Calculated properties

crystal, case, theory, ionisation energy [eV]
P, "freestanding sheet, biaxial in-plane strain ε = -1.6%", revPBE, 4.99